[r2SCAN] Ni2Si in Pnma, #62, Ti incorporated on the Si sublattice (remark: not checked against measurements): ΔEf relative to the most stable Ti site (Ni-rich limit set by E_f = 0 for a native defect) = 0.00 eV, ΔEf relative to the most stable Ti site (Si-rich limit set by E_f = 0 for a native defect) = 1.94 eV, formation energy relative to the most stable Ti site, at the midpoint of the chemical potential range = 0.26 eV